Calculated properties

## NbRuSi (P-6m2)
rMS-RPBEl results
volume: 14.7 A^3/atom

## BaZn2Al3 (P6/mmm)
PET-OMAD-S (machine-learned potential) results
volume: 20.2 A^3/atom

## Ga2Al2B3P7 (Imm2)
PBEsol results
volume: 16.1 A^3/atom

## Cd2SeTe (I-42d), at p = 0.5 GPa
WC results
volume: 30.5 A^3/atom